First-principles data

Task: estimate the DFT-HSE06 result for Rb4HClBr2 in P2/m.
Answer: shortest Cl–X distance (X in the first shell) 3.305 Å and distance from chlorine to the furthest atom in its first coordination sphere 3.307 Å